DFT results

At the HSE06 level, Ti4Al3 (P6/mmm) (-1% uniaxial strain along [11-20]) shows a calculated band gap of 0.00 eV.
According to PBEsol, NiIr₂Se₄ (C2/m, No. 12) has a volume of 17.7 Å³ per atom.
At the r2SCAN level, Ti₂Nb₂AgCu₅ (P4mm, No. 99) shows a net moment of 0.12 μB per atom.
At the PBEsol level, Zr₅TaGe₄ (P4/m, No. 83) (ε_biax = +2% in the (001) plane) shows a volume of 18.8 Å³ per atom.
At the PBEsol level, ZnN6 (C2) (-2% biaxial strain in the (001) plane) (remark: doubtful) shows a mean electron mass of 1.21 electron masses.
According to HISS, Ti6CuRhPt4 (Cmmm) (remark: doubtful: it includes the strain energy of another functional's geometry) has an energy relative to the I4/mmm order of -13.65 meV/atom.
According to PBEsol, In2Ge2S7 (Fd-3m) (at 8 GPa) has a volume of 18.7 Å³ per atom.
At the PBEsol level, Pb₃Sn₂Se₅ (I4/mmm, No. 139) (ε_biax = -0.5% in the (001) plane) shows an energy relative to the unstrained cell of 0.690 meV/atom and a mean in-plane stress, positive in tension of -0.771 GPa.
According to r2SCAN+D3(BJ), MgHg₂ZnO₄ (Pmm2, No. 25) (at the lattice parameters of MgCd₂ZnO₄) has a density of states within about 0.2 eV of the Fermi level of 0.121 states/eV per atom.
At the PET-MAD-S 1.6 (machine-learned potential) level, Li₆Sr₄TaNbN₈ (C2, No. 5) shows a volume of 14.2 Å³ per atom.
At the LDA level, FeWS₂Se₂ (C2/m, No. 12) (at the lattice parameters of SnWS₂Se₂) shows a net moment of 0.48 μB per atom.
According to PET-OMat-S (machine-learned potential), Ta₃WS₆ (R3, No. 146) has a lowest optical phonon at the zone centre (negative if imaginary) of 71.43 cm⁻¹.